First-principles data

* FeZnSb (F-43m, no. 216): DFT-r2SCAN density 7.24 g/cm³, cohesive energy 2.77 eV/atom, states at Fermi level 0.491 per eV per atom
* HfMoI2Br5 (P2/c, no. 13): r2SCAN+U+rVV10 density 4.55 g/cm³, energy above competing phases 35 meV/atom